When a hexagonal wurtzite Al₀.₆₇Sc₀.₃₃N(0001) slab between the Si-terminated (111) surfaces of two CoSi₂ electrodes shorted together (8 cation planes thick, ordered alloy with zigzag chains of the rarer cation, fluorite-type CoSi2 strained to fit the film, abrupt single-domain model, polarized from bottom to top, with one N vacancy in the outermost layer at the top interface, one per 83 Å², neutral cell, planes counted from the interface that the polarization points away from) is calculated with r2SCAN+rVV10 (remark: not checked against measurements; an electrode reconstructed), the average atoms-in-molecules (AIM) charge per cation in cation layer 1 is 2.21 e, the average atoms-in-molecules (AIM) charge per cation in cation layer 2 is 2.23 e, the average atoms-in-molecules (AIM) charge per cation in cation layer 3 is 2.23 e, the average atoms-in-molecules (AIM) charge per cation in cation layer 4 is 2.23 e, the average atoms-in-molecules (AIM) charge per cation in cation layer 5 is 2.23 e and the average atoms-in-molecules (AIM) charge per cation in cation layer 6 is 2.23 e. We ran r2SCAN+rVV10 on a shorted FeCAP made of (001)-oriented Pca21 HfO₂ and Ru(0001) electrodes (8 cation planes thick, hcp Ru strained to fit the film, abrupt single-domain model, polarization counted from cubic fluorite, polarized from bottom to top, with one O moved from the film's outermost layer into the electrode at the bottom interface, one per 79 Å², neutral cell, planes counted from the interface that the polarization points away from) (remark: not checked against measurements; the electrode is strained by up to 6.4%; the moved atom left the layer that it was put in) and found that its average atoms-in-molecules (AIM) charge per cation in cation layer 1 is 2.52 e, its average atoms-in-molecules (AIM) charge per cation in cation layer 2 is 2.65 e, its average atoms-in-molecules (AIM) charge per cation in cation layer 3 is 2.65 e, its average atoms-in-molecules (AIM) charge per cation in cation layer 4 is 2.65 e, its average atoms-in-molecules (AIM) charge per cation in cation layer 5 is 2.66 e and its average atoms-in-molecules (AIM) charge per cation in cation layer 6 is 2.66 e. When a shorted Hf₀.₅Zr₀.₅O₂-based FeCAP (Pca21 phase, (111) orientation) with Pt(111) electrodes (6 cation planes thick, ordered alloy, fcc Pt strained to fit the film, abrupt single-domain model, polarization counted from cubic fluorite, with 1 O removed for each outermost cation at its top interface, polarized away from the top interface, planes counted from the interface that the polarization points away from) is calculated with r2SCAN+rVV10 (remark: not checked against measurements), the average atoms-in-molecules (AIM) charge per cation in cation layer 1 is 2.32 e, the average atoms-in-molecules (AIM) charge per cation in cation layer 2 is 2.67 e, the average atoms-in-molecules (AIM) charge per cation in cation layer 3 is 2.67 e, the average atoms-in-molecules (AIM) charge per cation in cation layer 4 is 2.67 e, the average atoms-in-molecules (AIM) charge per cation in cation layer 5 is 2.67 e and the average atoms-in-molecules (AIM) charge per cation in cation layer 6 is 2.57 e. We ran r2SCAN+rVV10 on a shorted capacitor of polar (Pca21) Hf0.5Zr0.5O2 (001) between Ti-ended TiN(111) electrodes (8 cation planes thick, ordered alloy, rock-salt TiN strained to fit the film, abrupt single-domain model, polarization counted from cubic fluorite, with W in place of all the outermost cations and 1 O added for each outermost cation at its top interface, polarized away from the top interface, planes counted from the interface that the polarization points away from) (remark: not checked against measurements; the film became distorted at an interface) and found that its average atoms-in-molecules (AIM) charge per cation in cation layer 1 is 2.25 e, its average atoms-in-molecules (AIM) charge per cation in cation layer 2 is 2.67 e, its average atoms-in-molecules (AIM) charge per cation in cation layer 3 is 2.68 e, its average atoms-in-molecules (AIM) charge per cation in cation layer 4 is 2.67 e, its average atoms-in-molecules (AIM) charge per cation in cation layer 5 is 2.67 e and its average atoms-in-molecules (AIM) charge per cation in cation layer 6 is 2.65 e. When an MFM capacitor at 0 V (ferroelectric: Pca21 Hf₀.₅Zr₀.₅O₂ (001), both electrodes: Si-terminated CoSi₂ (001)) (8 cation planes thick, ordered alloy, fluorite-type CoSi2 strained to fit the film, abrupt single-domain model, polarization counted from cubic fluorite, with 1/2 N added for each outermost cation at its top interface, polarized away from the top interface, planes counted from the interface that the polarization points away from) is calculated with r2SCAN+rVV10 (remark: not checked against measurements; the electrode is strained by up to 5.1%), the average atoms-in-molecules (AIM) charge per cation in cation layer 1 is 2.63 e, the average atoms-in-molecules (AIM) charge per cation in cation layer 2 is 2.67 e, the average atoms-in-molecules (AIM) charge per cation in cation layer 3 is 2.67 e, the average atoms-in-molecules (AIM) charge per cation in cation layer 4 is 2.67 e, the average atoms-in-molecules (AIM) charge per cation in cation layer 5 is 2.67 e and the average atoms-in-molecules (AIM) charge per cation in cation layer 6 is 2.67 e. We ran r2SCAN+rVV10 on a shorted capacitor of polar (Pca21) Hf0.5Zr0.5O2 (111) between Ru(0001) electrodes (6 cation planes thick, ordered alloy, hcp Ru strained to fit the film, abrupt single-domain model, polarization counted from cubic fluorite, with Sn in place of all the outermost cations at its top interface, polarized toward the top interface, planes counted from the interface that the polarization points away from) (remark: not checked against measurements) and found that its average atoms-in-molecules (AIM) charge per cation in cation layer 1 is 2.57 e, its average atoms-in-molecules (AIM) charge per cation in cation layer 2 is 2.67 e, its average atoms-in-molecules (AIM) charge per cation in cation layer 3 is 2.67 e, its average atoms-in-molecules (AIM) charge per cation in cation layer 4 is 2.67 e, its average atoms-in-molecules (AIM) charge per cation in cation layer 5 is 2.67 e and its average atoms-in-molecules (AIM) charge per cation in cation layer 6 is 2.01 e. We ran r2SCAN+rVV10 on a shorted capacitor of tetragonal (P4mm) PbZr0.5Ti0.5O3 (001) between TiC(001) electrodes (16 cation planes thick, ending in (Zr,Ti)O2 below and PbO above, ordered alloy, rock-salt TiC strained to fit the film, abrupt single-domain model, polarized away from the top interface, planes counted from the interface that the polarization points away from) (remark: not checked against measurements; the electrode is strained by up to 7.7%) and found that its average atoms-in-molecules (AIM) charge per cation in cation layer 1 is 1.33 e, its average atoms-in-molecules (AIM) charge per cation in cation layer 2 is 2.47 e, its average atoms-in-molecules (AIM) charge per cation in cation layer 3 is 1.40 e, its average atoms-in-molecules (AIM) charge per cation in cation layer 4 is 2.47 e, its average atoms-in-molecules (AIM) charge per cation in cation layer 5 is 1.40 e and its average atoms-in-molecules (AIM) charge per cation in cation layer 6 is 2.47 e. When a shorted FeCAP made of (001)-oriented Pca21 Hf₀.₅Zr₀.₅O₂ and Mo(110) electrodes (8 cation planes thick, ordered alloy, bcc Mo strained to fit the film, abrupt single-domain model, polarization counted from cubic fluorite, with Zr in place of all the outermost cations at its top interface, polarized away from the top interface, planes counted from the interface that the polarization points away from) is calculated with r2SCAN+rVV10 (remark: not checked against measurements), the average atoms-in-molecules (AIM) charge per cation in cation layer 1 is 2.46 e, the average atoms-in-molecules (AIM) charge per cation in cation layer 2 is 2.67 e, the average atoms-in-molecules (AIM) charge per cation in cation layer 3 is 2.67 e, the average atoms-in-molecules (AIM) charge per cation in cation layer 4 is 2.67 e, the average atoms-in-molecules (AIM) charge per cation in cation layer 5 is 2.67 e and the average atoms-in-molecules (AIM) charge per cation in cation layer 6 is 2.67 e. We ran r2SCAN+rVV10 on a shorted capacitor of wurtzite Zn0.67Mg0.33O (0001) between Hf-ended HfN(111) electrodes (8 cation planes thick, ordered alloy with zigzag chains of the rarer cation, rock-salt HfN strained to fit the film, single domain, planes counted from the interface that the polarization points away from) (remark: not checked against measurements; an interface reacted) and found that its average atoms-in-molecules (AIM) charge per cation in cation layer 1 is 0.55 e, its average atoms-in-molecules (AIM) charge per cation in cation layer 2 is 1.39 e, its average atoms-in-molecules (AIM) charge per cation in cation layer 3 is 1.41 e, its average atoms-in-molecules (AIM) charge per cation in cation layer 4 is 1.41 e, its average atoms-in-molecules (AIM) charge per cation in cation layer 5 is 1.41 e and its average atoms-in-molecules (AIM) charge per cation in cation layer 6 is 1.40 e. When a hexagonal wurtzite AlN(0001) slab between the Ti-terminated (111) surfaces of two TiN electrodes shorted together (8 cation planes thick, rock-salt TiN strained to fit the film, abrupt single-domain model, with 1/3 N removed for each outermost cation at its top interface, polarized away from the top interface, planes counted from the interface that the polarization points away from) is calculated with r2SCAN+rVV10 (remark: not checked against measurements), the average atoms-in-molecules (AIM) charge per cation in cation layer 1 is 1.65 e, the average atoms-in-molecules (AIM) charge per cation in cation layer 2 is 2.39 e, the average atoms-in-molecules (AIM) charge per cation in cation layer 3 is 2.40 e, the average atoms-in-molecules (AIM) charge per cation in cation layer 4 is 2.40 e, the average atoms-in-molecules (AIM) charge per cation in cation layer 5 is 2.40 e and the average atoms-in-molecules (AIM) charge per cation in cation layer 6 is 2.40 e. When a shorted FeCAP made of (001)-oriented Pca21 Hf₀.₅Zr₀.₅O₂ and Ag(110) electrodes (single-domain ordered-alloy slab with 8 cation planes, face-centered cubic silver strained to match it, abrupt contacts, P = 0 for cubic fluorite, planes indexed in the direction of P) is calculated with r2SCAN+rVV10 (remark: not checked against measurements; the electrode is strained by up to 6.8%; an electrode reconstructed), the average atoms-in-molecules (AIM) charge per cation in cation layer 1 is 2.60 e, the average atoms-in-molecules (AIM) charge per cation in cation layer 2 is 2.66 e, the average atoms-in-molecules (AIM) charge per cation in cation layer 3 is 2.67 e, the average atoms-in-molecules (AIM) charge per cation in cation layer 4 is 2.67 e, the average atoms-in-molecules (AIM) charge per cation in cation layer 5 is 2.67 e and the average atoms-in-molecules (AIM) charge per cation in cation layer 6 is 2.68 e. We ran r2SCAN+rVV10 on a shorted FeCAP made of (001)-oriented Pca21 ZrO₂ and Mo(110) electrodes (8 cation planes thick, bcc Mo strained to fit the film, abrupt single-domain model, polarization counted from cubic fluorite, with 1/2 F added for each outermost cation at its top interface, polarized away from the top interface, planes counted from the interface that the polarization points away from) (remark: not checked against measurements) and found that its average atoms-in-molecules (AIM) charge per cation in cation layer 1 is 2.59 e, its average atoms-in-molecules (AIM) charge per cation in cation layer 2 is 2.68 e, its average atoms-in-molecules (AIM) charge per cation in cation layer 3 is 2.68 e, its average atoms-in-molecules (AIM) charge per cation in cation layer 4 is 2.68 e, its average atoms-in-molecules (AIM) charge per cation in cation layer 5 is 2.68 e and its average atoms-in-molecules (AIM) charge per cation in cation layer 6 is 2.68 e.